First-principles data

Task: estimate the r2SCAN molecular dynamics result for the recoil ejection of Cl from the surface of reconstructed clean m-HfO2(001) surface, subsequently with O exchanged for 2 Cl (2.8 per nm²) (single trajectory, Cl bonded to 3 Hf atoms of the slab and 2.26 Å lower than the highest atom, given 7.568 eV of kinetic energy along the outward normal, 1.06 nm² supercell, T = 0 K).
Answer: atomic-sphere magnetic moment of the Cl at t = 73.26 fs 0.00 Bohr magnetons, atomic-sphere magnetic moment of the Cl at t = 89.57 fs 0.23 Bohr magnetons and atomic-sphere magnetic moment of the Cl at t = 104.3 fs 0.28 Bohr magnetons

Q: What does r²SCAN give for the substitutional-interstitial Mn-H pair (Mn on the Ru site) in hexagonal ruthenium [#194] (96-site cell, d_pair = 4.48 Å, 1 host neighbor in common, CN(H–Ru) = 6) (remark: the functionals find different magnetic states; this functional magnetizes the host in some of these cells, perhaps spuriously)?
A: The Mn magnetic moment is 3.17 Bohr magnetons and the H magnetic moment is 0.00 Bohr magnetons.

Q: What does RPBE//rev-vdW-DF2 give for the reaction Co(iPr-amd)2* → Co(CH3CH(CH3)NC(CH3)NC(CH3)CH3)(iPr-amd)* + H* on Co/Si-terminated CoSi(100) precovered with 14.1 Si per nm² (1.56 nm² cell, iPr-amd: N,N'-diisopropylacetamidinate) (remark: the surface itself rearranges; DFT didn't follow the whole path; may be bound too weakly, as this method favours another spin; it binds differently on the clean surface)?
A: The ΔE_a,app (covered − clean), with gas-phase reference states is 2.04 eV.

Task: estimate the PBEsol result for Al interface diffusion at the Cu(111) ∥ Ti(0001) CSL interface (4:3 coincidence cell, rotation angle 30°, Ti strained by -0.6% and -0.6%) (remark: the same calculation in r2SCAN missed its lab check; an idealized interface).
Answer: E_m(Al_Cu–V_Cu) along [-101] 0.89 eV and E_m(Al_Cu–V_Cu) along [1-21] 0.89 eV

Task: estimate the HSE06 result for a Si dangling bond with N_3 back-bonding and an added O, near the Si3N4/Al0.25Ga0.75N interface on the polar faces (interface 2 between Al0.25Ga0.75N (N face, (000-1)) and amorphous Si3N4, 1.0 Å into the Si3N4) (remark: one site in one model; a metastable level; a lower structure may be missing; the passivant also bonds to other atoms; its rebonding leaves an atom further out short of a bond; this method missed its lab check).
Answer: energy of the +1/0 transition level relative to the valence-band edge of Al0.25Ga0.75N 3.08 eV

Task: estimate the harmonic transition-state theory on RPBE//rev-vdW-DF2 result for the reaction SiHCl3* → SiHCl2* + Cl* on Si-terminated NbSi2(10-12) precovered with 13.7 Si per nm² (1.53 nm² cell) (remark: the layer has a lower arrangement that the search missed; the reactant is unbound in this method, so this means little).
Answer: log10(k_f/s⁻¹) at 200 °C 1.2, log10(k_f/s⁻¹) at 300 °C 3.1 and log10(k_f/s⁻¹) at 400 °C 4.5

Task: estimate the PBEsol (partly with r2SCAN force constants) + T-matrix and Boltzmann transport result for oxygen-site arsenic in m-zirconia (O_3c site, defect charge +5, As relaxed to an interstitial-like position next to the vacated site, n_def = 1×10²⁰ cm⁻³, without scattering by free carriers, axis convention a < b < c) (remark: the same calculation in r2SCAN missed its lab check on dopants that give free carriers; the defect's scattering is probably a little low; the host's anharmonic force constants fit less well than usual).
Answer: lattice thermal conductivity κ_lat in the [100] direction at 300 K 6.89 W/(m K), b-axis lattice thermal conductivity κ_lat at 300 K 7.74 W/(m K) and lattice thermal conductivity perpendicular to the ab plane at 300 K 6.17 W/(m K)

Q: What does r²SCAN give for C on O's site next to interstitial Cu in alpha-Al2O3 [R-3c] (charge 0, C1 symmetry, local vibrational mode: the 2nd highest of 2) (remark: may lie within the host's longitudinal optical band)?
A: The fraction of the mode's kinetic energy localized on the defect's C atom is 0.68, the normalized kinetic energy distribution (KED) weight in the mode for a neighboring Al atom 1.92 Å away from the defect's C is 0.05, the normalized kinetic energy distribution (KED) weight in the mode for a neighboring Al atom 1.95 Å away from the defect's C is 0.03 and the inclination to the c axis of the motion of the carbon atom in the defect is 86 deg.

Q: What does r2SCAN+rVV10 give for a loss peak (mostly the O-H stretch of OH bonded to Si) in the infrared difference spectrum (after less before, reacting groups only, field normal to the surface, 20 cm-1 line width) of the step (O)2Hf(NEtMe)2* + H2O → (O)2Hf(NEtMe)(OH)* + HNEtMe (earlier: Hf(NEtMe)4 binds at O-H and loses NEtMe as HNEtMe, then the grafted group loses NEtMe as HNEtMe to another O-H) on OH-terminated amorphous SiO2 (4.1 OH nm⁻²) (in-plane cell area of 1.5 nm²) (remark: such values missed their lab check in r2SCAN+rVV10; one small patch, and a learned potential made the glass; the product may have lower forms)?
A: The band position (harmonic approximation) is 3828 1/cm.

Task: estimate the r2SCAN on HSE06 geometries result for carbon-site phosphorus adjacent to silicon-site beryllium in 4H-silicon carbide (4H polytype, charge 0, spin 1/2, on the hexagonal site of Si and the quasi-cubic site of C, about C1 symmetry, nucleus: C with 1 Be at 1.85 Å and 3 Si at 1.86 to 1.88 Å, 2.91 Å from the atom with the most spin).
Answer: local spin population from Voronoi analysis 0.163 electrons

Q: What does rev-vdW-DF2 give for the reaction HI* → H* + I* on Mo(110) precovered with 2.7 CH2CHCH2 per nm² (1.12 nm² cell) (remark: not checked against measurements)?
A: The reaction energy at infinite separation of the adsorbed species is -2.44 eV.

Task: estimate the RPBE on rescaled r2SCAN geometries result for a free-standing (010) slab, 4.96 nm thick, of orthorhombic titanium disilicide [#63] (slab of 36 atomic planes cleaved to leave Si 1.99 Å above the underlying Ti plane on each face, conduction along [001] at 300 K) (remark: not checked against measurements).
Answer: ballistic electrical conductance per unit width with a rigid -0.2 eV shift of the Fermi level 26.1 G₀/nm, ballistic electrical conductance per unit width with a rigid -0.1 eV shift of the Fermi level 25.9 G₀/nm, ballistic electrical conductance per unit width with a rigid +0.1 eV shift of the Fermi level 24.7 G₀/nm and ballistic electrical conductance per unit width with a rigid +0.2 eV shift of the Fermi level 25.2 G₀/nm

Task: estimate the r2SCAN on PBEsol geometries result for a vacant W site at a ⟨100⟩-type edge dislocation in cubic tungsten [#229] (b = ⟨100⟩, ξ ∥ ⟨011⟩, (011) glide plane, defect repeated periodically every 8.9 Å along the line) (remark: this method missed its lab check).
Answer: defect–dislocation binding energy, positive for attraction 2.86 eV

Q: What does RPBE give for O interstitial at the asymmetric Σ75 (3 -4 0)/(2 -11 10) grain boundary in fcc Ir (misorientation 52.2°) (MLFF-screened site, rank 94 out of 132 counting from the most stable, areal solute concentration 0.9 atoms/nm²) (remark: not checked against measurements; the solute changed the boundary's structure)?
A: The ΔE_seg (reference: solute at its most stable site in bulk Ir, negative = favourable) is -0.74 eV.

Task: estimate the PBEsol on HSE06 geometries result for gallium-site potassium in monoclinic gallium oxide (charge +1, spin 3/2, on the Ga site with 4 O at a mean 1.84 Å, about C1 symmetry, nucleus: O with 2 Ga at 1.87 to 1.94 Å and 1 K at 2.35 Å, 3.84 Å from the atom with the most spin) (remark: a lower, rearranged state exists).
Answer: ¹⁷O hyperfine coupling (A_xx + A_yy + A_zz)/3 -15.0 MHz, electron–nuclear dipolar coupling constant T for ¹⁷O (A∥ = A_iso + 2T) -29.3 MHz, electric quadrupole interaction constant eQV_zz/h of O-17 -8.16 MHz and local spin population from Voronoi analysis 0.593 electrons

Task: estimate the rev-vdW-DF2 result for an ordered monolayer of the alkyne C6H10 (C-H* + R-C≡CH → C-CH=CHR*, R = butyl) on diamond(111) fully terminated by H, one H per top-layer C atom (4.56 molecules/nm², 1 per cell) (remark: this kind of calculation missed its lab check; such tilts were far too large).
Answer: chain tilt angle from the surface normal 40 deg